DFT results

At the r²SCAN level, rhombohedral ordered MgSn$_{0.25}$Si$_{0.75}$N$_2$ (R3m) shows an energy of mixing from MgSnN2 and MgSiN2 in the R3m structure of 17.32 meV/atom.